Simulation summary

According to DFT-PBEsol, a sheet of GeBiSbTe4 (+1.5% uniaxial strain along a shortest lattice vector) has a calculated VBM–CBM gap of 0.7 eV.

According to vdW-DF-C09, Li3Bi in P63/mmc (+2.4% uniaxial strain along [11-20]) has a calculated VBM–CBM gap of 0.4 eV. In experiments on unstrained Li3Bi (Fm-3m), the band gap is 0.7 eV (thermal gap).

According to DFT-PBEsol, monoclinic BGa2InN4 in Cm (at a pressure of 5 GPa) has a calculated VBM–CBM gap of 1.2 eV.

At the LAK level, Ba3TaSn2O9 in P4/mmm shows a calculated VBM–CBM gap of 0.0 eV.

At the DFT (LDA) level, tetragonal ordered Hf0.5Zr0.5O2 in P-4m2 shows a calculated VBM–CBM gap of 4.2 eV.

According to DFT-PBE, monoclinic ordered Sn0.5Ge0.5O2 in P21/c (under biaxial strain of +3% in the (001) plane, other dimensions fixed) has a calculated VBM–CBM gap of 0.3 eV.

At the PBE+D3(BJ) level, TiMoS4 in P-6m2 (-3% biaxial strain in the (0001) plane) shows a calculated VBM–CBM gap of 0.0 eV.

At the GFN1-xTB (tight binding) level, Mo3ReS8 in Imm2 (-2.4% uniaxial strain along [100]) (remark: doubtful: it relaxed to a cell whose proportions differ from the given one's by over 8%) shows a calculated VBM–CBM gap of 0.0 eV.